## Ti3Nb2ZrGe2Si (space group Amm2), biaxially strained by +2.4% in the (010) plane
HSE06 results
D(E) averaged from about 0.2 eV below to about 0.2 eV above E_F: 0.215 states/eV per atom